First-principles data

[WC] Sn₃SiO₈ [P3, trigonal] (remark: doubtful: it includes the strain energy of another functional's geometry): formation enthalpy = -1.61 eV atom⁻¹
[PBEsol] MnCoPtNi₆ [Cm, monoclinic]: formation enthalpy = -0.04 eV atom⁻¹
[HSE06] TiRuIr₂O₈ [Imm2, orthorhombic]: formation enthalpy = -1.38 eV atom⁻¹
[SG4] LaPtGe₂ [Cmcm, orthorhombic] (remark: doubtful: it includes the strain energy of another functional's geometry): formation enthalpy = -1.00 eV atom⁻¹
[PET-MAD-S 1.6 (machine-learned potential)] ScZnSn [Pnma, orthorhombic]: formation enthalpy = -0.49 eV atom⁻¹
[HSE06] Zr₃Nb₂N₅ [C2/m, monoclinic] (remark: doubtful: it includes the strain energy of another functional's geometry): formation enthalpy = -1.54 eV atom⁻¹
[r2SCAN+rVV10] Sn₃Si₅C₆Ge₂ [R3m, rhombohedral]: formation enthalpy = 0.35 eV atom⁻¹
[r2SCAN+D3(BJ)-ATM+SOC] ZnCdHgS3 [Cc]: formation enthalpy = -0.72 eV atom⁻¹
[MACE-MPA-0 (machine-learned potential)] BaHfAs₂O₈ [P3̄, trigonal]: formation enthalpy = -2.37 eV atom⁻¹
[vdW-DF2] Pt₃ZnPbSb [Amm2, orthorhombic]: formation enthalpy = -0.35 eV atom⁻¹
[r2SCAN] AuAl [I4/mcm]: formation enthalpy = -0.34 eV atom⁻¹ [lab value: AuAl (phase not stated): formation enthalpy -77.4 kJ/mol (assumed ordered)]
[LDA] BiSb₅SeTe₈ [Cm, monoclinic] (remark: doubtful: it includes the strain energy of another functional's geometry): formation enthalpy = -0.13 eV atom⁻¹
[r2SCAN] TaNbP₂ [C2, monoclinic]: formation enthalpy = -1.07 eV atom⁻¹
[PBEsol] TiPtPdAu [I4̄m2, tetragonal]: formation enthalpy = -0.68 eV atom⁻¹
[r2SCAN+D3(BJ)] CsKIn₂F₆ [R3, rhombohedral] (remark: doubtful: it includes the strain energy of another functional's geometry): formation enthalpy = -2.72 eV atom⁻¹
[MACE-MPA-0+D3(BJ) (machine-learned potential)] Ba₂CaPbTi₄O₁₂ [Fmm2, orthorhombic]: formation enthalpy = -3.12 eV atom⁻¹
[r2SCAN] TiCo₂Ni₃Al₄ [P4mm, tetragonal]: formation enthalpy = -0.56 eV atom⁻¹
[LAK] HfZrTiNi [I4/mmm, tetragonal] (remark: doubtful: it includes the strain energy of another functional's geometry): formation enthalpy = -0.08 eV atom⁻¹
[PBEsol] Ir₂NiGe₄ [C2/m, monoclinic]: formation enthalpy = -0.27 eV atom⁻¹
[optB88-vdW] Ta₈Rh₂GaSn [P422, tetragonal] (remark: doubtful: it includes the strain energy of another functional's geometry): formation enthalpy = -0.09 eV atom⁻¹
[r2SCAN] Hf₂Pt₂AlBi [I4̄2d, tetragonal]: formation enthalpy = -0.98 eV atom⁻¹
[PBEsol] Fe₃Co₄Ge₂ [P3̄m1, trigonal]: formation enthalpy = -0.17 eV atom⁻¹
[r2SCAN] HfPdGa₂ [Pnma, orthorhombic]: formation enthalpy = -0.65 eV atom⁻¹
[PBEsol] InGa5PAs5 [P1]: formation enthalpy = -0.29 eV atom⁻¹
[r2SCAN+rVV10] SbSe2 [R-3m], sheet, 1 layer (remark: doubtful: it includes the strain energy of another functional's geometry): formation enthalpy = -0.10 eV atom⁻¹
[LDA] Mg₄Pd₂GaAl [P6̄m2, hexagonal] (remark: doubtful: it includes the strain energy of another functional's geometry): formation enthalpy = -0.52 eV atom⁻¹
[r2SCAN] Ag8Sn [I4/mmm]: formation enthalpy = 0.01 eV atom⁻¹
[PET-OMAD-S (machine-learned potential)] TaTi₃Mo₂Pt₂ [I4mm, tetragonal]: formation enthalpy = -0.58 eV atom⁻¹
[SOGGA11] SrIn₂O₄ [Fd3̄m, cubic]: formation enthalpy = -1.58 eV atom⁻¹
[PET-MAD-S 1.6 (machine-learned potential)] Nb₄AlGeC₂ [P6̄m2, hexagonal]: formation enthalpy = -0.62 eV atom⁻¹
[SevenNet-0 (machine-learned potential)] ZrPtGe [P63mc]: formation enthalpy = -0.97 eV atom⁻¹
[PBEsol] K₄H₄SeS₃ [P1, triclinic]: formation enthalpy = -0.72 eV atom⁻¹